DFT results

[r²SCAN+rVV10] KVOF₃ (#41): maximum local magnetic moment = 0.72 μ_B, μ0M = 0.00 T, lowest energy among non-FM spin configurations, referenced to FM = -9 meV per magnetic atom
[r²SCAN+U] KTiF₃ (#62): maximum local magnetic moment = 1.40 μ_B, μ0M = 0.00 T, lowest energy among non-FM spin configurations, referenced to FM = -8 meV per magnetic atom